Calculated properties

Q: What does PBE give for Ta₂Nb₂CuAgAl₁₀ [I4/mmm] (biaxially strained by +1% in the (001) plane) (remark: doubtful: the average over energy may be far from the value at the Fermi level itself, and can even change the other way)?
A: The electronic density of states near the Fermi level (within about 0.4 eV) is 0.577 states/eV per atom.

Task: estimate the PBE result for HfNb₃O₈ [Immm] (under biaxial strain of +3.6% in the (010) plane, other dimensions fixed).
Answer: electronic density of states near the Fermi level (within about 0.4 eV) 0.605 states/eV per atom, total energy per atom referenced to zero strain 50.01 meV atom⁻¹ and average in-plane stress (tensile positive) 17.03 GPa

Q: What does PBE+D3(BJ) give for NbWMo₂S₈ [P3m1] (under biaxial strain of +2% in the (0001) plane, other dimensions fixed) (remark: doubtful)?
A: The electronic density of states near the Fermi level (within about 0.4 eV) is 0.190 states/eV per atom.

Q: What does r²SCAN give for Ti₃TaSi₈ [C222]?
A: The electronic density of states near the Fermi level (within about 0.4 eV) is 0.257 states/eV per atom.

Task: estimate the PBE result for cubic PdS₂.
Answer: electronic density of states near the Fermi level (within about 0.4 eV) 0.596 states/eV per atom

Q: What does LDA give for hcp Si [P6₃/mmc]?
A: The electronic density of states near the Fermi level (within about 0.4 eV) is 0.400 states/eV per atom and the total energy with respect to the Pm3̄m structure is 149.7 meV atom⁻¹.

Task: estimate the PBE+SOC result for TaV5C4Si2 [P-3m1].
Answer: electronic density of states near the Fermi level (within about 0.4 eV) 0.647 states/eV per atom

Task: estimate the PBE result for PtAl4 [Ccce].
Answer: electronic density of states near the Fermi level (within about 0.4 eV) 0.402 states/eV per atom and ω_max(Γ) of the simulation cell 357.6 cm^-1

Q: What does LDA give for Au₈WSSe₆ [P3m1] (using the In₈WSSe₆ cell parameters)?
A: The electronic density of states near the Fermi level (within about 0.4 eV) is 0.792 states/eV per atom.

Task: estimate the WC result for FePtPdNi [Pmm2] (biaxially strained by +3.6% in the (001) plane).
Answer: electronic density of states near the Fermi level (within about 0.4 eV) 1.003 states/eV per atom, spin polarization around the Fermi energy -53.64 % and maximum site-projected spin moment 3.234 μB

Task: estimate the RPBE result for Fe₃Co₂Pt₇ [P4̄m2].
Answer: electronic density of states near the Fermi level (within about 0.4 eV) 0.770 states/eV per atom, spin polarization around the Fermi energy -35.36 % and maximum site-projected spin moment 3.188 μB

Task: estimate the LDA result for LiSbTe₂ [Pmma].
Answer: electronic density of states near the Fermi level (within about 0.4 eV) 0.222 states/eV per atom and relative energy vs. P3̄m1 ordering 59.43 meV atom⁻¹